Computed values

In2SeS, free-standing 2D crystal, two layers, parallel, Se over a hollow by HSE06@PBE -> theoretical lowest direct band-gap energy E_dir 1.906 eV
GaInS2, free-standing 2D crystal, two layers, turned 180°, S over In by PBE+D3 -> theoretical lowest direct band-gap energy E_dir 1.548 eV
molybdenum(IV) telluride (MoTe2), free-standing 2D crystal, two layers, turned 180°, Te over Mo by HSE06@PBE -> theoretical lowest direct band-gap energy E_dir 1.577 eV
boron nitride (BN), free-standing 2D crystal, two layers, parallel, N over N by HSE06 (remark: doubtful: the step to a band edge, which was taken from another method's bands, may not hold here) -> theoretical lowest direct band-gap energy E_dir 5.450 eV
AlInCdS4, free-standing 2D crystal by HSE06@PBE -> theoretical lowest direct band-gap energy E_dir 2.048 eV
cadmium(II) chloride (CdCl2), free-standing 2D crystal, two layers, turned 180°, Cl over Cl by LDA -> theoretical lowest direct band-gap energy E_dir 3.532 eV
Bi2Te3, sheet, two layers, turned 180°, Te over Bi by HSE06 -> theoretical lowest direct band-gap energy E_dir 1.003 eV
molybdenum(IV) selenide (MoSe2), free-standing 2D crystal, two layers, parallel, Se over Mo by LDA (VWN) -> theoretical lowest direct band-gap energy E_dir 1.486 eV
InTe, sheet, two layers, parallel, Te over Te by LDA -> theoretical lowest direct band-gap energy E_dir 1.274 eV
tungsten telluride (WTe2), free-standing 2D crystal, two layers, turned 180°, Te over a hollow by PBE -> theoretical lowest direct band-gap energy E_dir 1.112 eV
Bi2Se2Te, sheet by HSE06@PBE -> theoretical lowest direct band-gap energy E_dir 1.836 eV
BiSnSbTe4, free-standing 2D crystal by PW91 -> theoretical lowest direct band-gap energy E_dir 0.930 eV
zirconium(IV) sulfide (ZrS2), free-standing 2D crystal, two layers, turned 180°, S over S by HSE06 -> theoretical lowest direct band-gap energy E_dir 2.489 eV
Sb2Se2Te, free-standing 2D crystal, two layers, turned 180°, Se over Se by HSE06 -> theoretical lowest direct band-gap energy E_dir 1.130 eV
gallium(II) selenide (GaSe), free-standing 2D crystal, two layers, turned 180°, Se over a hollow by HSE06 -> theoretical lowest direct band-gap energy E_dir 2.369 eV
indium(II) selenide (InSe), free-standing 2D crystal, two layers, turned 180°, Se over Se by HSE06 -> theoretical lowest direct band-gap energy E_dir 2.060 eV
WSTe, free-standing 2D crystal by r²SCAN -> theoretical lowest direct band-gap energy E_dir 1.682 eV
PbCl2, sheet, two layers, parallel, Cl over Pb by HSE06@PBE -> theoretical lowest direct band-gap energy E_dir 4.326 eV
platinum(IV) sulfide (PtS2), free-standing 2D crystal by HSE06@PBE -> theoretical lowest direct band-gap energy E_dir 2.816 eV
Sb2SSeTe, free-standing 2D crystal, two layers, parallel, Te over Sb by r2SCAN+D3(BJ) -> theoretical lowest direct band-gap energy E_dir 0.489 eV
tin(IV) selenide (SnSe2), free-standing 2D crystal, two layers, parallel, Se over a deeper Se by HSE06@PBE -> theoretical lowest direct band-gap energy E_dir 1.663 eV
MoSeTe, free-standing 2D crystal, two layers, parallel, Se over Te by HSE06 -> theoretical lowest direct band-gap energy E_dir 1.311 eV
molybdenum(IV) sulfide (MoS2), free-standing 2D crystal, two layers, parallel, S over S by LAK -> theoretical lowest direct band-gap energy E_dir 1.930 eV